Calculated properties

Crystal & Symmetry & Theory & Result \\
\hline
Cu$_2$PSe$_4$F & Fmm2, orthorhombic & r2SCAN+rVV10 & ρ 4.79 g/cc; formation energy with respect to competing phases 40 meV/atom; cohesive energy (E$_{coh}$) 3.46 eV/atom; DOS(E$_F$) 0.77 per eV per atom \\
MnFeRu2 & Ama2 & PBEsol & ρ 10.84 g/cc; formation energy with respect to competing phases 26 meV/atom; DOS(E$_F$) 0.76 per eV per atom \\
HgNiO$_2$ & P6$_3$/mmc, hexagonal & r2SCAN+U & ρ 9.35 g/cc \\
Ni$_2$Bi & C2/m, monoclinic & r2SCAN+rVV10 & ρ 10.58 g/cc; formation energy with respect to competing phases 41 meV/atom; cohesive energy (E$_{coh}$) 4.08 eV/atom; DOS(E$_F$) 0.85 per eV per atom \\
PtSi$_2$O$_6$ & P-1, triclinic & r2SCAN+rVV10 & ρ 5.20 g/cc; formation energy with respect to competing phases 108 meV/atom; cohesive energy (E$_{coh}$) 5.80 eV/atom \\
PtHf$_2$S$_5$ & C2/m, monoclinic & r2SCAN+rVV10 & ρ 6.93 g/cc; cohesive energy (E$_{coh}$) 5.81 eV/atom \\
MnCuZnP$_2$ & Cm, monoclinic & r2SCAN+rVV10 & ρ 5.27 g/cc; formation energy with respect to competing phases 71 meV/atom; cohesive energy (E$_{coh}$) 3.56 eV/atom; DOS(E$_F$) 0.27 per eV per atom \\
BaAlO2(O2) & P-3m1 & r2SCAN & ρ 5.29 g/cc; formation energy with respect to competing phases 205 meV/atom; cohesive energy (E$_{coh}$) 5.09 eV/atom; DOS(E$_F$) 0.32 per eV per atom \\
LiGdHfO$_4$ & Pnma, orthorhombic & r2SCAN & ρ 7.45 g/cc; formation energy with respect to competing phases 3 meV/atom; cohesive energy (E$_{coh}$) 6.78 eV/atom \\
FeInIrS$_5$ & C2/m, monoclinic & r2SCAN+rVV10 & ρ 6.31 g/cc; formation energy with respect to competing phases 40 meV/atom; cohesive energy (E$_{coh}$) 4.40 eV/atom \\
Zr2O3(NO3)2 & C2/m & r2SCAN+rVV10 & ρ 2.83 g/cc; cohesive energy (E$_{coh}$) 5.43 eV/atom \\
ZrMo$_2$O$_6$ & P2$_1$/c, monoclinic & r2SCAN & ρ 6.21 g/cc; formation energy with respect to competing phases 21 meV/atom; cohesive energy (E$_{coh}$) 6.41 eV/atom; DOS(E$_F$) 0.11 per eV per atom \\
ZnGeO2 & R3m & r2SCAN & ρ 5.51 g/cc; formation energy with respect to competing phases 307 meV/atom; cohesive energy (E$_{coh}$) 3.99 eV/atom \\
Y$_5$FeNi & Cc, monoclinic & r2SCAN & ρ 5.10 g/cc; formation energy with respect to competing phases 89 meV/atom; cohesive energy (E$_{coh}$) 4.31 eV/atom; DOS(E$_F$) 0.95 per eV per atom \\
Sr3AuPO2 & P-3 & r2SCAN & ρ 5.98 g/cc; formation energy with respect to competing phases 197 meV/atom; cohesive energy (E$_{coh}$) 4.51 eV/atom; DOS(E$_F$) 0.06 per eV per atom \\
CoMnO3(OH) & Pmn21 & r2SCAN & ρ 5.41 g/cc; formation energy with respect to competing phases 19 meV/atom; cohesive energy (E$_{coh}$) 4.65 eV/atom \\